Computed values

Q: What does r2SCAN+rVV10 give for the reaction W(CO)5* → W(CO)4* + CO* (further dissociation; following W(CO)6 → W(CO)5* + CO*; the grafted W is bonded to four Cu of the surface) on clean Cu(111) (0.88 nm² supercell)?
A: The d(W–C) at the TS (bond cleaved) is 3.19 Å and the lower bound on the TS imaginary frequency is 34 cm^-1.